Computed values

With DFT-PBEsol, we obtain for a neutral Pd vacancy (V<sub>Pd</sub>) in Ca1 In7 Pd2 (space group I4/mmm, no. 139) (30-atom cell, chemical potentials of the pure elements) a ΔE<sub>f</sub> of 1.75 eV.
With DFT-r2SCAN, we obtain for Ca4 Pd3 Rh1 (space group P4/mmm, no. 123) a unit cell dimension a of 4.904 angstrom and a c-axis lattice parameter of 6.966 angstrom.
Calculations on a neutral Pd vacancy (V<sub>Pd</sub>) (next to 6 Cu and 6 Pd) in Cu2 Pd7 (space group P-31m, no. 162) (Pd-rich case, periodic cell with 27 atoms) with BEEF-vdW (remark: doubtful: it includes the strain energy of another functional's geometry) yield a ΔE<sub>f</sub> of 0.96 eV.
Calculations on Cu3 Ni2 Y2 (space group C2/m, no. 12) with DFT-r2SCAN yield a unit cell dimension a of 9.600 angstrom, a b-axis lattice constant of 4.019 angstrom, a c-axis lattice parameter of 6.308 angstrom, a density ρ of 7.164 g/cm3, a ⟨d<sub>NN</sub>⟩ of 2.560 angstrom and a ∠(a, c) of the conventional cell of 112.3 deg.
With DFT-PBEsol, we obtain for In5 Ta1 Ti6 (010) (space group Cmmm, no. 65) (film 19.7 angstroms in thickness) a work function φ of 4.36 eV.
With DFT-r2SCAN, we obtain for As2 Rh2 Y1 (100) (space group P4/nmm, no. 129) (film 8.3 angstroms in thickness) a γ<sub>surf</sub> of 1.03 J m⁻².
With DFT (LDA), we obtain for Mo1 N1 Ti1 (space group P4/nmm, no. 129) (remark: doubtful: it includes the strain energy of another functional's geometry) a formation energy of -1.34 eV atom⁻¹.
Calculations on a sheet of Ga6Te2Se3S (space group Cm) (2 layers) with rev-vdW-DF2 yield a directionally averaged hole effective mass (harmonic mean) of 0.506 m0.
Calculations on Ag1 Co2 Ir1 (space group R-3m, no. 166) with PBEsol+DMFT yield a largest paramagnetic-state d-shell local moment at long times of 1.157 Bohr magnetons and a maximum equal-time d-shell moment of 1.727 Bohr magnetons.
With vdW-DF3-opt1, we obtain for Mn incorporated on the Fe sublattice (Mn<sub>Fe</sub>) (site 2 of 4) in Co1 Fe7 (space group P-6m2, no. 187) (dopant: Mn, 14.3%) (remark: doubtful: the cells may be in different spin or electronic states, so their differences needn't come from the stated change) an electronic density of states near the Fermi level (within about 0.4 eV) of 1.349 states/eV per atom.
Calculations on the (001) face of hafnium monoboride (HfB) (space group Cmcm, no. 63) (film 8.0 angstroms in thickness) with DFT-HSE06 yield an electronic density of states near the Fermi level (within about 0.2 eV) of 0.307 states/eV per atom.
Calculations on a neutral As-on-S antisite (As<sub>S</sub>) (site 2 of 2) in As3 P1 S4 Y8 (space group R-3m, no. 166) (supercell of 32 atoms) with DFT-r2SCAN yield an average nearest-neighbor outward relaxation at the defect site of 0.011 angstrom and a largest atomic shift in the host crystal of 0.025 angstrom.
Calculations on Au incorporated on the Zn sublattice (Au<sub>Zn</sub>) (site 1 of 3) in Yb1 Zn11 (space group I4<sub>1</sub>/amd, no. 141) (substituted fraction x = 1/22) with DFT-HSE06 (remark: doubtful: it includes the strain energy of another functional's geometry) yield an energy of substitution of -0.68 eV.
Calculations on a slab model of the (110) surface of ordered Sr<sub>0.5</sub>Ca<sub>0.5</sub>Ag (roughly 11 Å in thickness, outermost Ca sites occupied by Mg) with DFT-HSE06 yield a work function φ of 2.72 eV.
With optB88-vdW, we obtain for a neutral Sn-on-Rh antisite (Sn<sub>Rh</sub>) in Ba1 Ir1 Rh1 Sn2 (space group P4/nmm, no. 129) (30-atom cell, chemical potentials of the pure elements) (remark: doubtful: it includes the strain energy of another functional's geometry) a ΔE<sub>f</sub> of 1.27 eV.
Calculations on magnesium orthovanadate (Mg<sub>3</sub>V<sub>2</sub>O<sub>8</sub>) (space group R-3m, no. 166) with SOGGA11 yield a formation energy of -2.22 eV atom⁻¹.
Calculations on neutral interstitial Au (Au<sub>i</sub>) in Au7 Pt1 (space group Fm-3m, no. 225) (Pt-rich case, periodic cell with 32 atoms) with PET-OMat-S (machine-learned potential) yield a ΔE<sub>f</sub> of 3.57 eV.
Calculations on a neutral Zn vacancy in Pt2CuZn (space group R-3m) (36-atom cell) with DFT-r2SCAN yield an electronic density of states near the Fermi level (within about 0.4 eV) of 0.448 states/eV per atom.
With DFT-r2SCAN, we obtain for Mn incorporated on the Zn sublattice (Mn<sub>Zn</sub>) (site 1 of 2) in ordered Cd<sub>0.75</sub>Zn<sub>0.25</sub>S (space group P3m1, no. 156) (substituted fraction x = 1/6) a unit cell dimension a of 4.071 angstrom, a c-axis lattice parameter of 26.76 angstrom, an average bond length at the dopant site (4 nearest neighbors) of 2.481 angstrom and a lattice volume change on a per-atom basis of 0.427 %.
Calculations on a (101) film of BaRu2As2 (about 8 Å thick (on the ordered crystal's own axes), with Sb for the outermost As) with DFT-PBEsol yield an electronic density of states near the Fermi level (within about 0.2 eV) of 1.005 states/eV per atom.
Calculations on Ir3 Rh1 (space group C2/m, no. 12) with DFT-HSE06 yield an electronic density of states near the Fermi level (within about 0.4 eV) of 0.797 states/eV per atom.
Calculations on the (100) surface of Hf4TiC5 (space group I4/m) (7.2 Å film) with DFT-PBEsol yield a γ<sub>surf</sub> of 2.67 J m⁻².
With DFT (LDA), we obtain for Sb substituting for Ge (site 5 of 8) in Sn3Si5Ge8 (space group R3m) (1 in 24) an electronic density of states near the Fermi level (within about 0.4 eV) of 0.157 states/eV per atom.
With TM, we obtain for CaCuO2 (space group P4/mmm) an electronic density of states near the Fermi level (within about 0.4 eV) of 0.177 states/eV per atom.